Q: What does r2SCAN give for RuCaBa2Sb3 (space group Cmce, No. 64)?
A: The ρ is 5.22 g cm⁻³, the E_compound − E_competing phases is 190 meV/atom and the cohesion energy is 3.71 eV per atom.